| Compound | System | Method | CTL (+1/0) from the valence band edge at +1% strain, [110] uniaxial loading, most favourable orientation [eV] |
|---|---|---|---|
| silicon | complex of an aluminum substitutional and a single vacancy, ground-state configuration in each charge state | HSE06 hybrid DFT | 0.168 |